| Compound | Space group | System | Theory | Remark | Result |
|---|---|---|---|---|---|
| Ta6V7 | R-3m | - | PET-OMat-S (machine-learned potential) | - | Hill-averaged shear modulus G<sub>H</sub> 52.70 GPa; Hill-averaged Young's modulus 144.2 GPa; single-crystal elastic constant C11 246.2 GPa; single-crystal elastic constant C12 147.9 GPa; single-crystal elastic constant C13 144.5 GPa; single-crystal elastic constant C33 274.9 GPa |
| CS<sub>4</sub>Se<sub>3</sub>Y<sub>8</sub> | R-3m, #166 | - | r2SCAN+D3(BJ)-ATM | - | average DOS within approximately ±0.4 eV of the Fermi level 0.331 states/eV per atom |
| Hf2PdH2 | I4/mmm | - | rMS-RPBEl | doubtful: it includes the strain energy of another functional's geometry | E<sub>f</sub> -0.5 eV/atom |
| VRh3 | Pm-3m | Cu substituting for V, 1 in 8 | HSE | - | average DOS within approximately ±0.4 eV of the Fermi level 0.509 states/eV per atom |
| MoS<sub>3</sub>SeW | - | isolated sheet | rev-vdW-DF2 | doubtful | IP 6.1 eV |
| F<sub>6</sub>MgMnRb<sub>2</sub> | P4/mmm, #123 | - | r2SCAN+rVV10 | not the ground state | largest atomic spin magnetic moment 4.391 μB |
| TiCu2 | Fd-3m | V substituting for Ti, 1 in 8 | r²SCAN | - | average DOS within approximately ±0.4 eV of the Fermi level 0.762 states/eV per atom; spin polarisation of the electronic states near the Fermi level 12.44 %; largest atomic spin magnetic moment 2.594 μB |
| MoSi<sub>2</sub>W | P4mm, #99 | neutral W antisite on the Si site (W<sub>Si</sub>) (next to 2 Mo, 8 Si and 4 W), simulation box of 32 atoms | GGA-PBEsol | - | average DOS within approximately ±0.4 eV of the Fermi level 0.380 states/eV per atom |